Simulation summary

otherwise hydrogen-covered (11-20) face of 4H-SiC, reaction Si2H6(g) → SiH3* + SiH3* (dissociative adsorption; SiH3 goes to the Si atom and SiH3 to the C atom) at two bonded surface atoms (bare Si and bare C), 1.07 nm² cell by rev-vdW-DF2//r2SCAN+rVV10 (remark: not checked against measurements) -> adsorption energy before reaction (negative if bound) -0.63 eV, reaction energy (from the separated reactants to the product) -2.35 eV
Si0.5Ge0.5(100), with OH on each dimer's Si and H on its Ge, on alternate sides of the row, reaction O-H* + ZnEt2 → O-ZnEt* + C2H6 (first ligand exchange), 1.22 nm² cell by HSE06-D3(BJ)//r2SCAN+rVV10 (remark: not checked against measurements; one random arrangement of the alloy) -> adsorption energy before reaction (negative if bound) -0.85 eV, reaction energy (from the separated reactants to the separated products) -1.46 eV, reaction energy (from the separated reactants to the adsorbed products, before desorption) -1.72 eV, desorption energy of the gaseous product 0.26 eV
aminated monoclinic HfO2(001), with 3.8 bridging NH2 and 3.8 bridging OH per nm², reaction N-H* + AlMe3 → N-AlMe2* + CH4 (first ligand exchange), 1.06 nm² cell by HSE06-D3(BJ)//r2SCAN+rVV10 (remark: not checked against measurements) -> adsorption energy before reaction (negative if bound) -1.73 eV, reaction energy (from the separated reactants to the separated products) -2.23 eV, reaction energy (from the separated reactants to the separated products, at the best site found) -2.37 eV, reaction energy (from the separated reactants to the adsorbed products, before desorption) -2.51 eV, desorption energy of the gaseous product 0.28 eV
α-cristobalite SiO2(101) surface with 4.9 single silanol groups/nm², reaction O-SiH2I* + N2O → O-SiHI(OH)* + N2 (oxidant's insertion; following O-H* + SiH2I2 → O-SiH2I* + HI; the grafted Si is bonded to one O of the surface), 1.63 nm² cell by HSE06-D3(BJ)//r2SCAN+rVV10 with a ωB97M-V cluster correction (remark: not checked against measurements) -> adsorption energy before reaction (negative if bound) -0.30 eV, reaction energy (from the separated reactants to the separated products) -4.73 eV, reaction energy (from the separated reactants to the adsorbed products, before desorption) -4.86 eV, desorption energy of the gaseous product 0.13 eV
otherwise H-covered Si(001)-2×1, reaction SiCl4(g) → SiCl3* + Cl* (dissociative adsorption) at neighbouring atoms of two dimers in one row (bare Si and bare Si), 2.36 nm² cell by HSE06-D3(BJ)//r2SCAN+rVV10 (remark: not checked against measurements) -> adsorption energy before reaction (negative if bound) -0.56 eV, reaction energy (from the separated reactants to the product) -2.91 eV
bare α-Al2O3(0001), reaction Zr(NEtMe)4 → Zr(NEtMe)3* + NEtMe* (dissociative adsorption), 1.37 nm² cell by rev-vdW-DF2//r2SCAN+rVV10 (remark: not checked against measurements) -> adsorption energy before reaction (negative if bound) -5.98 eV, reaction energy (from the separated reactants to the product) -5.40 eV, reaction energy (from the separated reactants to the product, at the best site found) -5.90 eV
MgF2(110) facet, ligand transfer F* + SiBr4 → Br* + SiFBr3, which hands Br to a top Mg atom (originally bonded to 5 F), 1.58 nm² cell by HSE06-D3(BJ)//r2SCAN+rVV10 (remark: not checked against measurements) -> adsorption energy before reaction (negative if bound) -0.92 eV, reaction energy (from the separated reactants to the adsorbed products, before desorption) -0.75 eV
clean Ge(111)-2×2 with adatoms, reaction SiH3CH3(g) → SiH3* + CH3* (dissociative adsorption; SiH3 goes to the Ge rest atom and CH3 to the Ge adatom) at an adatom and the nearest rest atom (bare Ge and bare Ge), 1.66 nm² cell by HSE06-D3(BJ)//r2SCAN+rVV10 (remark: not checked against measurements) -> adsorption energy before reaction (negative if bound) -0.46 eV, reaction energy (from the separated reactants to the product) -1.09 eV
bare Cu2O(111), reaction WF6 → WF5* + F* (dissociative adsorption), 1.24 nm² cell by HSE06-D3(BJ)//r2SCAN+rVV10 (remark: not checked against measurements; includes a rearrangement of the surface; other bonds change too) -> adsorption energy before reaction (negative if bound) -1.45 eV
amorphous GaF3, ligand transfer F* + TiCl4 → Cl* + TiFCl3, which hands Cl to a top Ga atom (originally bonded to 5 F), 1.39 nm² cell by ωB97M-V//r2SCAN+rVV10 (remark: not checked against measurements; a ligand has nearly transferred in the adsorbed state; one site of one small amorphous model) -> adsorption energy before reaction (negative if bound) -1.39 eV
amorphous InGaZnO4 with 6.9 OH per nm², reaction O-H* + GaEt3 → O-GaEt2* + C2H6 (first ligand exchange), 1.16 nm² cell by rev-vdW-DF2//r2SCAN+rVV10 (remark: not checked against measurements; one patch of a glass that a learned potential made) -> adsorption energy before reaction (negative if bound) -1.29 eV, reaction energy (from the separated reactants to the separated products) -2.12 eV, reaction energy (from the separated reactants to the separated products, at the best site found) -2.17 eV, reaction energy (from the separated reactants to the adsorbed products, before desorption) -2.37 eV, desorption energy of the gaseous product 0.26 eV
β-Si3N4(0001) with mixed NH2 (6.0 per nm²) and NH (6.0 per nm²) termination, reaction Cr(CO)6 → Cr(CO)5* + CO (neutral ligand's displacement), 1.50 nm² cell by rev-vdW-DF2//r2SCAN+rVV10 (remark: not checked against measurements) -> adsorption energy before reaction (negative if bound) -0.33 eV, reaction energy (from the separated reactants to the separated products) 0.40 eV, reaction energy (from the separated reactants to the adsorbed products, before desorption) 0.36 eV, desorption energy of the gaseous product 0.04 eV
bare bixbyite Sc2O3(111), ligand transfer O* + Hacac → O-H* + acac*, which hands acac to a top Sc atom (originally bonded to 5 O), 1.67 nm² cell by r2SCAN+rVV10 (remark: not checked against measurements) -> adsorption energy before reaction (negative if bound) -1.61 eV, reaction energy (from the separated reactants to the product) -2.27 eV, reaction energy (from the separated reactants to the product, in the surface's lowest form found) -2.51 eV
InF3(01-12) facet, ligand transfer F* + BCl3 → Cl* + BFCl2, which hands Cl to a top In atom (originally bonded to 6 F; already with 2 Cl in place of as many F), 1.17 nm² cell by ωB97M-V//r2SCAN+rVV10 (remark: not checked against measurements) -> adsorption energy before reaction (negative if bound) -1.52 eV
AlN(0001), with three F for every four top Al atoms, ligand transfer F* + BCl3 → Cl* + BFCl2, which hands Cl to a top Al atom (originally bonded to 3 N and 3 F), 1.33 nm² cell by r2SCAN+rVV10 (remark: not checked against measurements; the polar slab has an unscreened field) -> adsorption energy before reaction (negative if bound) -2.22 eV, reaction energy (from the separated reactants to the separated products) -0.56 eV, reaction energy (from the separated reactants to the adsorbed products, before desorption) -2.39 eV, desorption energy of the gaseous product 1.83 eV
clean (110)-oriented GaAs surface, reaction AsH3(g) → AsH2* + H* (dissociative adsorption; AsH2 goes to the Ga atom and H to the P atom) at two bonded surface atoms (bare Ga and bare P), 1.35 nm² cell by RPBE//r2SCAN+rVV10 (remark: not checked against measurements) -> adsorption energy before reaction (negative if bound) -0.05 eV, reaction energy (from the separated reactants to the product) 0.80 eV, reaction energy (from the separated reactants to the product, at the best site found) -0.51 eV
LaF3(0001) facet, ligand transfer F* + AlCl2(CH3) → Cl* + AlFCl(CH3), which hands Cl to a top La atom (originally bonded to 9 F), 1.33 nm² cell by r2SCAN+rVV10 (remark: not checked against measurements) -> adsorption energy before reaction (negative if bound) -2.23 eV
SnF4(001) facet, ligand transfer F* + Hacac → acac* + HF, which hands acac to a top Sn atom (originally bonded to 6 F), 1.65 nm² cell by RPBE//r2SCAN+rVV10 (remark: not checked against measurements) -> adsorption energy before reaction (negative if bound) -0.72 eV, reaction energy (from the separated reactants to the separated products) 0.18 eV
clean GaAs(111)A-(2×2) surface, reaction Si2H6(g) → SiH3* + SiH3* (dissociative adsorption; SiH3 goes to the Ga atom and SiH3 to the As atom) at two bonded surface atoms (bare Ga and bare As), 1.66 nm² cell by rev-vdW-DF2//r2SCAN+rVV10 (remark: not checked against measurements) -> adsorption energy before reaction (negative if bound) -0.33 eV, reaction energy (from the separated reactants to the product) -0.13 eV
amorphous HfF4, ligand transfer F* + B(CH3)3 → CH3* + BF(CH3)2, which hands CH3 to a top Hf atom (originally bonded to 6 F), 1.39 nm² cell by r2SCAN+rVV10 (remark: not checked against measurements; one site of one small amorphous model) -> adsorption energy before reaction (negative if bound) -0.44 eV, reaction energy (from the separated reactants to the separated products) 0.76 eV, reaction energy (from the separated reactants to the adsorbed products, before desorption) 0.02 eV, desorption energy of the gaseous product 0.75 eV
hydroxylated β-Ga2O3(010), with 5.8 terminal OH and 5.8 bridging OH per nm², reaction O-H* + In(acac)3 → O-In(acac)2* + Hacac (first ligand exchange), 1.37 nm² cell by RPBE//r2SCAN+rVV10 (remark: not checked against measurements; a bond of the adsorbed molecule has already changed) -> adsorption energy before reaction (negative if bound) 1.41 eV
otherwise clean GaN(10-10), reaction SiH2Cl2(g) + NH2* → NH(SiH2Cl)* + HCl(g) (exchange with a surface group; the two bonds swap partners) at a surface Ga atom, a neighbouring N bears H, 1.32 nm² cell by r2SCAN+rVV10 (remark: not checked against measurements) -> adsorption energy before reaction (negative if bound) -1.13 eV, reaction energy (from the separated reactants to the separated products) -0.43 eV, reaction energy (from the separated reactants to the adsorbed products, before desorption) -0.75 eV, desorption energy of the gaseous product 0.32 eV
otherwise H-covered Ge(001) with a (2×1) reconstruction, reaction Si3H8(g) → SiH(SiH3)2* + H* (dissociative adsorption; SiH(SiH3)2 goes to the Ge atom and H to the Sn atom) at the two atoms of one dimer (bare Ge and bare Sn), 2.56 nm² cell by RPBE//r2SCAN+rVV10 (remark: not checked against measurements) -> adsorption energy before reaction (negative if bound) 0.42 eV, reaction energy (from the separated reactants to the product) -0.28 eV
H-saturated diamond(111), reaction SiH3(g) + H* → SiH4(g) (abstraction by a radical) at a surface C atom, 0.88 nm² cell by HSE06-D3(BJ)//r2SCAN+rVV10 (remark: not checked against measurements) -> adsorption energy before reaction (negative if bound) -0.23 eV, reaction energy (from the separated reactants to the separated products) 0.47 eV, reaction energy (from the separated reactants to the adsorbed products, before desorption) 0.27 eV, desorption energy of the gaseous product 0.20 eV
InN(0001)-(2×2):H with N adatoms, reaction Ga(CH3)3(g) + H* → Ga(CH3)2* + CH4(g) (exchange with a surface group; the molecule's C atom bonds to the surface group's H atom, and the rest of the molecule stays on the surface) at a surface N adatom, 1.30 nm² cell by RPBE//r2SCAN+rVV10 (remark: not checked against measurements) -> adsorption energy before reaction (negative if bound) 0.44 eV, reaction energy (from the separated reactants to the separated products) -0.55 eV, reaction energy (from the separated reactants to the adsorbed products, before desorption) -0.42 eV, desorption energy of the gaseous product -0.14 eV
hydroxyl-covered (0001) face of hexagonal La2O3 with an areal density of 10.0 OH nm⁻², reaction O-AlMe(OiPr)* + H2O → O-Al(OH)(OiPr)* + CH4 (co-reactant's ligand exchange; following O-H* + AlMe2(OiPr) → O-AlMe(OiPr)* + CH4; the grafted Al is bonded to one O and one OH of the surface), 1.20 nm² cell by HSE06-D3(BJ)//r2SCAN+rVV10 (remark: not checked against measurements) -> adsorption energy before reaction (negative if bound) -0.76 eV, reaction energy (from the separated reactants to the separated products) -1.50 eV, reaction energy (from the separated reactants to the adsorbed products, before desorption) -1.73 eV, desorption energy of the gaseous product 0.23 eV
clean (110)-oriented InSb surface, reaction PH3(g) → PH2* + H* (dissociative adsorption; PH2 goes to the In atom and H to the Sb atom) at two bonded surface atoms (bare In and bare Sb), 1.80 nm² cell by rev-vdW-DF2//r2SCAN+rVV10 (remark: not checked against measurements) -> adsorption energy before reaction (negative if bound) -0.53 eV, reaction energy (from the separated reactants to the product) -0.12 eV
adsorbate-free InP(110), reaction In(CH3)3(g) → In(CH3)2* + CH3* (dissociative adsorption; In(CH3)2 goes to the P atom and CH3 to the In atom) at two top atoms that face each other across a trough (bare In and bare P), 1.47 nm² cell by rev-vdW-DF2//r2SCAN+rVV10 (remark: not checked against measurements) -> adsorption energy before reaction (negative if bound) -1.16 eV, reaction energy (from the separated reactants to the product) -1.22 eV
hydroxylated wurtzite ZnO(10-10) with 3.0 singly coordinated (terminal) OH, 3.0 bridging OH and 3.0 H2O per nm², reaction O-H* + BCl3 → O-BCl2* + HCl (first ligand exchange), 1.34 nm² cell by HSE06-D3(BJ)//r2SCAN+rVV10 (remark: not checked against measurements; other bonds change too) -> adsorption energy before reaction (negative if bound) -1.98 eV, reaction energy (from the separated reactants to the separated products) -0.81 eV
otherwise clean GaP(001)-2×4 with mixed dimers, reaction AsH2C(CH3)3(g) + Cl* → AsHC(CH3)3* + HCl(g) (exchange with a surface group; the molecule's H atom bonds to the surface group's Cl atom, and the rest of the molecule stays on the surface) at a surface Ga atom, a neighbouring P bears H, 2.36 nm² cell by rev-vdW-DF2//r2SCAN+rVV10 (remark: not checked against measurements) -> adsorption energy before reaction (negative if bound) -0.91 eV, reaction energy (from the separated reactants to the separated products) 0.34 eV, reaction energy (from the separated reactants to the adsorbed products, before desorption) -0.06 eV, desorption energy of the gaseous product 0.39 eV
bare (110) surface of rutile SnO2, ligand transfer O* + NbF5 → O-NbF4* + F*, which hands F to a top Sn atom (originally bonded to 5 O), 1.29 nm² cell by HSE06-D3(BJ)//r2SCAN+rVV10 (remark: not checked against measurements; sensitive to the slab's thickness) -> adsorption energy before reaction (negative if bound) -2.35 eV
a-Si2N2O (1.7 NH2 nm⁻², 3.4 OH nm⁻², 3.4 NH nm⁻²), etch step (*N)(*O)2SiF + HF(g) → (*N)(*O)SiF2 + *OH (HF breaking the Si-O back bond, with a neighbouring group of the surface as the proton's relay), at the Si that starts bonded to F at 1.59, O at 1.62, O at 1.62 and N at 1.70 Å, whose 1.62 Å bond breaks, 1.18 nm² cell by HSE06-D3(BJ)//r2SCAN+rVV10 (remark: not checked against measurements; one patch of a glass that a learned potential made; one site of one small amorphous model; the surface is metastable, as it has a lower form) -> adsorption energy before reaction (negative if bound) -0.76 eV, reaction energy (from the separated reactants to the product, at the best site found) -0.35 eV